{"compound": "monoclinic ZrO2", "system": "substitutional Sc impurity at the Zr site complexed with a substitutional Hf impurity at the Zr site, q = -1", "method": "DFT-r2SCAN", "remark": "such values missed their lab check, which had only other elements", "initial-state Zr 3d BE shift vs. pristine bulk (one atom, 3.9 Å from defect center) [eV]": -0.23, "initial-state Zr 3d BE shift vs. pristine bulk (one atom, 4.0 Å from defect center) [eV]": -0.15, "initial-state Zr 3d BE shift vs. pristine bulk (one atom, 5.1 Å from defect center) [eV]": -0.24}
{"compound": "HfZrO4", "space_group": "Pc", "system": "La on Zr's site next to N on O's site, polar orthorhombic phase, Hf and Zr in alternate (001) planes, charge 0, on the O site with 2 Zr at 2.04 to 2.16 Å and 1 Hf at 2.13 Å", "method": "DFT-r2SCAN", "remark": "such values missed their lab check, which had only other elements", "initial-state Zr 3d BE shift vs. pristine bulk (one atom, 2.7 Å from defect center) [eV]": -0.17, "initial-state Zr 3d BE shift vs. pristine bulk (one atom, 3.7 Å from defect center) [eV]": 0.06}